First-principles data

[DFT-r2SCAN] CoGeHf (Pnma): density = 11.38 g/cm³, energy above competing phases = -74 meV/atom, cohesive energy = 5.64 eV/atom, states at Fermi level = 0.41 per eV per atom
[DFT-r2SCAN] dolomite-type B₂MgO₆Sn(10-14) surface: surface energy = 1.06 J/m2